* methylated a-SiO2 representing SiOCH, with surface densities of 2.8 nm⁻² for Si-CH3 and 1.4 nm⁻² for OH, reaction O-H* + Ru(dmbd)(CO)3 → O-Ru(CO)3(dmbd·H)* (Ru(dmbd)(CO)3 = tricarbonyl(2,3-dimethylbutadiene)ruthenium) at a full inhibitor layer of acetic acid (bound by AcOH + OH* → C2H3O2* + H2O; 0.7 per nm²), 1.45 nm² periodic slab model: HSE06-D3(BJ)//r2SCAN+rVV10 (remark: not checked against measurements; an unconfirmed saddle; one patch of a glass that a learned potential made; the slab may have a lower form) ΔE‡ relative to the separated reactants 1.84 eV, E_a from the adsorbed state 2.52 eV, change in transition-state energy due to the inhibitor (inhibited − uninhibited, most favorable site on each) 1.32 eV
* pristine W(110), reaction Mo(NtBu)2(NMe2)2 → Mo(NtBu)(NMe2)2* + NtBu* (Mo(NtBu)2(NMe2)2 = bis(tert-butylimido)bis(dimethylamido)molybdenum) at a full inhibitor layer of pyridine (bound by pyridine → C5H4N* + ½ H2; 4.7 per nm²), less one molecule per cell,, 1.48 nm² periodic slab model: r2SCAN+rVV10 (remark: not checked against measurements; from a constrained structure, not a true saddle; the inhibitors move aside, over an unknown barrier) ΔE‡ relative to the separated reactants 3.95 eV, E_a from the adsorbed state 5.18 eV, change in transition-state energy due to the inhibitor (inhibited − uninhibited, most favorable site on each) 9.13 eV
* amorphous Al2O3 with 7.2 OH per nm², reaction O-[C3H9Si]* + MoO2Cl2 → O-MoOCl2(O[C3H9Si])* at a full inhibitor layer of (dimethylamino)trimethylsilane (bound by SiMe3(NMe2) + H* → SiC3H9* + C2H7N; 2.7 per nm²), less one molecule per cell,, 1.11 nm² cell: r2SCAN+rVV10 (remark: not checked against measurements; from a constrained structure, not a true saddle; one patch of a glass that a learned potential made; the slab has a lower form) ΔE‡ relative to the separated reactants 0.20 eV, E_a from the adsorbed state 1.65 eV
* clean (100) surface of TiN, reaction [C6H6N]* + MoO2Br2 → Br* + [C6H6N]MoO2Br at a full inhibitor layer of aniline (bound by aniline → C6H6N* + ½ H2; 4.5 per nm²), 1.78 nm² periodic slab model: rev-vdW-DF2//r2SCAN+rVV10 (remark: not checked against measurements; from a constrained structure, not a true saddle; the top may be a constrained point on the way into the layer) ΔE‡ relative to the separated reactants 1.89 eV
* pristine Ru(0001), reaction Ru(tmm)(CO)3 → Ru(tmm)(CO)2* + CO* (Ru(tmm)(CO)3 = tricarbonyl(trimethylenemethane)ruthenium) at a full inhibitor layer of pyridine (bound by pyridine → pyridine*; 2.5 per nm²), 1.57 nm² periodic slab model: r2SCAN+rVV10 (remark: not checked against measurements; the inhibitors move aside, over an unknown barrier; the top may be a constrained point on the way into the layer) ΔE‡ relative to the separated reactants 0.65 eV, change in transition-state energy due to the inhibitor (inhibited − uninhibited, most favorable site on each) 4.59 eV
* a-HfO2 with a surface OH coverage of 6.7 per nm², reaction O-H* + Hf(NMe2)4 → O-Hf(NMe2)3* + HNMe2 (Hf(NMe2)4 = tetrakis(dimethylamido)hafnium) at a full inhibitor layer of pyrrole (bound by pyrrole + OH* → C4H4N* + H2O; 3.3 per nm²), less one molecule per cell,, 1.19 nm² periodic slab model: r2SCAN+rVV10 (remark: not checked against measurements; one patch of a glass that a learned potential made; the top may be a constrained point on the way into the layer) ΔE‡ relative to the separated reactants -1.10 eV, change in transition-state energy due to the inhibitor (inhibited − uninhibited, most favorable site on each) 0.95 eV
* pristine Mo(110), reaction MoCl5 → MoCl4* + Cl* at a full inhibitor layer of methanethiol (bound by MeSH → CH3S* + ½ H2; 7.8 per nm²), 1.54 nm² periodic slab model: optB88-vdW//r2SCAN+rVV10 (remark: not checked against measurements; an unconfirmed saddle) ΔE‡ relative to the separated reactants -0.83 eV
* a-Ta2O5 with a surface OH coverage of 4.7 per nm², reaction O-[C3H9Si]* + MoCl5 → O-MoCl4* + [C3H9Si]Cl at a full inhibitor layer of (dimethylamino)trimethylsilane (bound by SiMe3(NMe2) + H* → SiC3H9* + C2H7N; 3.9 per nm²), 1.27 nm² periodic slab model: r2SCAN+rVV10 (remark: not checked against measurements; a higher saddle may lie on the way; an unconfirmed saddle; one patch of a glass that a learned potential made; other bonds change too; the slab has a lower form) ΔE‡ relative to the separated reactants 2.27 eV, E_a from the adsorbed state 2.79 eV
* amorphous Si3N4 with surface densities of 4.3 NH2 and 4.3 NH per nm², reaction [C5HF6O2]* + Ru(EtCp)2 → EtCp* + [C5HF6O2]Ru(EtCp) (Ru(EtCp)2 = bis(ethylcyclopentadienyl)ruthenium) at a full inhibitor layer of hexafluoroacetylacetone (enol) (bound by Hhfac + NH2* → C5HO2F6* + NH3; 1.7 per nm²), less one molecule per cell,, 1.16 nm² periodic slab model: optB88-vdW//r2SCAN+rVV10 (remark: not checked against measurements; from a constrained structure, not a true saddle; its edge-sharing tetrahedra may be unusually reactive; one patch of a glass that a learned potential made; the slab has a lower form) ΔE‡ relative to the separated reactants 4.24 eV, E_a from the adsorbed state 5.72 eV
* bare Cu(111), reaction Ru(EtCp)2 → C14H17Ru* + H* (by C-H scission; Ru(EtCp)2 = bis(ethylcyclopentadienyl)ruthenium) at a full inhibitor layer of butylphosphonic acid (bound by BuPO3H2 → PC4H10O3* + ½ H2; 5.4 per nm²), less one molecule per cell,, 1.48 nm² cell: rev-vdW-DF2//r2SCAN+rVV10 (remark: not checked against measurements; an unconfirmed saddle; the inhibitors move aside, over an unknown barrier; the reference layer relaxed to a lower form) ΔE‡ relative to the separated reactants 2.55 eV, E_a from the adsorbed state 2.99 eV, change in transition-state energy due to the inhibitor (inhibited − uninhibited, most favorable site on each) 2.21 eV